initially clean w-ZnO(101̄0) after exchanging 1.5 O per nm² for 2 Cl each, removal of one surface atom as ZnCl2(g), 1.34 nm² cell
functional: r²SCAN+rVV10
remark: not checked against measurements; an upper bound
lowest-energy removal cost among the sites examined, any ligands taken off the surface: 3.95 eV